Computed values

compound  space group  functional  volume [Å3/atom]
CuCd8Sb15  #1  r²SCAN+rVV10  31